{"formula": "AsRh4Sb3Zr4", "sg": "P-43m, no. 215", "xc": "PBEsol", "E_f [eV atom⁻¹]": -1.0}
{"formula": "CsRb2LaF6 (cesium rubidium lanthanum fluoride)", "sg": "C2/m, no. 12", "case": "(010) surface plane, 14.0 Å thick film", "xc": "vdW-DF3-opt1", "valence band maximum below the vacuum level [eV]": 7.0}
{"formula": "Mg3Au2Ag2 intermetallic", "sg": "R-3m, no. 166", "case": "(10-11) surface plane, 11.7 Å thick film", "xc": "HSE06", "density of electronic states g(E) within roughly 0.2 eV on either side of the Fermi level [states/eV per atom]": 0.308}
{"formula": "TaNi5 intermetallic", "sg": "C2/m, no. 12", "xc": "OFR2", "remark": "doubtful: it includes the strain energy of another functional's geometry", "E_f [eV atom⁻¹]": -0.2}